Calculated properties

We ran PBE+D3(BJ) on NbSnS3Se (P3m1) and found that its a-axis length is 7.092 Å and its c is 11.62 Å.

We ran DFT-PBEsol on β-Ga2O3 (100) (17.9 Å film) and found that its valence band maximum below the vacuum level is 7.07 eV.